Task: estimate the r2SCAN+U result for CuMn₂(AsO₄)₂ [P1̄].
Answer: Pugh ratio (K/G) 2.41, compressional wave velocity 4.92 km/s, sound velocity vT (shear mode) 2.54 km/s, Debye-averaged speed of sound 2.85 km/s, T_Debye 363 K and minimum phonon thermal conductivity 1.0 W/mK

Task: estimate the r2SCAN+U result for Ca₂FeNbO₆ [P2₁/c].
Answer: Pugh ratio (K/G) 1.87, compressional wave velocity 8.05 km/s, sound velocity vT (shear mode) 4.49 km/s, Debye-averaged speed of sound 5.00 km/s, T_Debye 656 K and minimum phonon thermal conductivity 1.8 W/mK

Q: What does r2SCAN+rVV10 give for C₃H₆S₄ [P2₁/c]?
A: The Pugh ratio (K/G) is 1.81, the compressional wave velocity is 3.70 km/s, the sound velocity vT (shear mode) is 2.09 km/s, the Debye-averaged speed of sound is 2.32 km/s, the T_Debye is 302 K and the minimum phonon thermal conductivity is 0.84 W/mK.

Task: estimate the DFT-r2SCAN result for Hf3CoRh2 [P4/mmm] (remark: metallic, and in good metals electrons carry most of the heat).
Answer: Pugh ratio (K/G) 3.09, compressional wave velocity 4.38 km/s, sound velocity vT (shear mode) 2.08 km/s, Debye-averaged speed of sound 2.34 km/s, T_Debye 272 K and minimum phonon thermal conductivity 0.72 W/mK

Q: What does DFT-r2SCAN give for ordered Ba₀.₅Ca₀.₅AuZn [P3̄m1] (remark: metallic, and in good metals electrons carry most of the heat)?
A: The Pugh ratio (K/G) is 4.09, the compressional wave velocity is 2.91 km/s, the sound velocity vT (shear mode) is 1.25 km/s, the Debye-averaged speed of sound is 1.41 km/s, the T_Debye is 144 K and the minimum phonon thermal conductivity is 0.36 W/mK.

Task: estimate the r2SCAN+rVV10 result for Ni₅SiS₂ [I4/mmm] (remark: metallic, and in good metals electrons carry most of the heat).
Answer: Pugh ratio (K/G) 1.42, compressional wave velocity 4.68 km/s, sound velocity vT (shear mode) 2.82 km/s, Debye-averaged speed of sound 3.12 km/s, T_Debye 395 K and minimum phonon thermal conductivity 1.0 W/mK

Q: What does DFT-r2SCAN give for BaNiZnGa₂ [P4/mmm] (remark: metallic, and in good metals electrons carry most of the heat)?
A: The Pugh ratio (K/G) is 1.70, the compressional wave velocity is 4.25 km/s, the sound velocity vT (shear mode) is 2.44 km/s, the Debye-averaged speed of sound is 2.71 km/s, the T_Debye is 293 K and the minimum phonon thermal conductivity is 0.67 W/mK.

Q: What does r2SCAN+rVV10 give for Y₇FeI₁₂ [R3̄]?
A: The Pugh ratio (K/G) is 1.52, the compressional wave velocity is 2.85 km/s, the sound velocity vT (shear mode) is 1.69 km/s, the Debye-averaged speed of sound is 1.87 km/s, the T_Debye is 168 K and the minimum phonon thermal conductivity is 0.32 W/mK.

Q: What does r2SCAN+rVV10 give for C₂₄H₂₆Co [P1̄]?
A: The Pugh ratio (K/G) is 2.00, the compressional wave velocity is 3.48 km/s, the sound velocity vT (shear mode) is 1.91 km/s, the Debye-averaged speed of sound is 2.13 km/s, the T_Debye is 305 K and the minimum phonon thermal conductivity is 0.94 W/mK.

Task: estimate the DFT-r2SCAN result for Sr2MgHfS5 [Cmc21].
Answer: Pugh ratio (K/G) 1.59, compressional wave velocity 4.23 km/s, sound velocity vT (shear mode) 2.48 km/s, Debye-averaged speed of sound 2.75 km/s, T_Debye 285 K and minimum phonon thermal conductivity 0.62 W/mK

Task: estimate the DFT-r2SCAN result for MgNb2Co3Sb3 [Cc].
Answer: Pugh ratio (K/G) 1.71, compressional wave velocity 5.73 km/s, sound velocity vT (shear mode) 3.28 km/s, Debye-averaged speed of sound 3.65 km/s, T_Debye 419 K and minimum phonon thermal conductivity 1.0 W/mK

Q: What does DFT-r2SCAN give for Mg₂BN₂Cl [Pbca]?
A: The Pugh ratio (K/G) is 2.33, the compressional wave velocity is 7.15 km/s, the sound velocity vT (shear mode) is 3.74 km/s, the Debye-averaged speed of sound is 4.18 km/s, the T_Debye is 513 K and the minimum phonon thermal conductivity is 1.4 W/mK.

Task: estimate the r2SCAN+rVV10 result for AgC₂N₂H₄S [P1̄].
Answer: Pugh ratio (K/G) 2.91, compressional wave velocity 3.51 km/s, sound velocity vT (shear mode) 1.70 km/s, Debye-averaged speed of sound 1.91 km/s, T_Debye 252 K and minimum phonon thermal conductivity 0.76 W/mK

Task: estimate the DFT-r2SCAN result for ZrPd₉Bi₂ [P4/mmm] (remark: metallic, and in good metals electrons carry most of the heat).
Answer: Pugh ratio (K/G) 3.60, compressional wave velocity 4.13 km/s, sound velocity vT (shear mode) 1.86 km/s, Debye-averaged speed of sound 2.10 km/s, T_Debye 244 K and minimum phonon thermal conductivity 0.66 W/mK

Task: estimate the DFT-r2SCAN result for MnPt₅ [C2/m] (remark: metallic, and in good metals electrons carry most of the heat).
Answer: Pugh ratio (K/G) 3.07, compressional wave velocity 4.25 km/s, sound velocity vT (shear mode) 2.02 km/s, Debye-averaged speed of sound 2.27 km/s, T_Debye 274 K and minimum phonon thermal conductivity 0.75 W/mK

Q: What does DFT-r2SCAN give for La4Pd10In21 [C2/m] (remark: metallic, and in good metals electrons carry most of the heat)?
A: The Pugh ratio (K/G) is 2.21, the compressional wave velocity is 3.99 km/s, the sound velocity vT (shear mode) is 2.12 km/s, the Debye-averaged speed of sound is 2.37 km/s, the T_Debye is 252 K and the minimum phonon thermal conductivity is 0.59 W/mK.

Q: What does DFT-r2SCAN give for EuHo₂S₄ [Pnma]?
A: The Pugh ratio (K/G) is 1.77, the compressional wave velocity is 4.28 km/s, the sound velocity vT (shear mode) is 2.43 km/s, the Debye-averaged speed of sound is 2.70 km/s, the T_Debye is 280 K and the minimum phonon thermal conductivity is 0.62 W/mK.

Q: What does DFT-r2SCAN give for hexagonal plutonium trihydride [P6₃/mmc]?
A: The Pugh ratio (K/G) is 1.36, the compressional wave velocity is 3.87 km/s, the sound velocity vT (shear mode) is 2.35 km/s, the Debye-averaged speed of sound is 2.60 km/s, the T_Debye is 357 K and the minimum phonon thermal conductivity is 1.0 W/mK.

Q: What does r2SCAN+U give for CrTiO₃ [P1]?
A: The Pugh ratio (K/G) is 2.22, the compressional wave velocity is 8.47 km/s, the sound velocity vT (shear mode) is 4.49 km/s, the Debye-averaged speed of sound is 5.02 km/s, the T_Debye is 688 K and the minimum phonon thermal conductivity is 2.1 W/mK.

Task: estimate the DFT-r2SCAN result for CaScZrPt2 [I-4m2] (remark: metallic, and in good metals electrons carry most of the heat).
Answer: Pugh ratio (K/G) 3.61, compressional wave velocity 4.14 km/s, sound velocity vT (shear mode) 1.86 km/s, Debye-averaged speed of sound 2.10 km/s, T_Debye 220 K and minimum phonon thermal conductivity 0.54 W/mK

Q: What does DFT-r2SCAN give for Sr₃Cu₄As₄ [P3̄m1] (remark: metallic, and in good metals electrons carry most of the heat)?
A: The Pugh ratio (K/G) is 2.08, the compressional wave velocity is 4.37 km/s, the sound velocity vT (shear mode) is 2.36 km/s, the Debye-averaged speed of sound is 2.64 km/s, the T_Debye is 282 K and the minimum phonon thermal conductivity is 0.65 W/mK.

Task: estimate the DFT-r2SCAN result for CaPtIrO₆ [P3̄1c].
Answer: Pugh ratio (K/G) 2.32, compressional wave velocity 4.82 km/s, sound velocity vT (shear mode) 2.52 km/s, Debye-averaged speed of sound 2.82 km/s, T_Debye 358 K and minimum phonon thermal conductivity 1.0 W/mK

Task: estimate the DFT-r2SCAN result for Sc6Ru5Ir [Immm] (remark: metallic, and in good metals electrons carry most of the heat).
Answer: Pugh ratio (K/G) 2.45, compressional wave velocity 5.43 km/s, sound velocity vT (shear mode) 2.79 km/s, Debye-averaged speed of sound 3.13 km/s, T_Debye 367 K and minimum phonon thermal conductivity 0.95 W/mK

Task: estimate the r2SCAN+rVV10 result for C6H13NO4 [P2/c].
Answer: Pugh ratio (K/G) 1.90, compressional wave velocity 4.49 km/s, sound velocity vT (shear mode) 2.50 km/s, Debye-averaged speed of sound 2.78 km/s, T_Debye 398 K and minimum phonon thermal conductivity 1.2 W/mK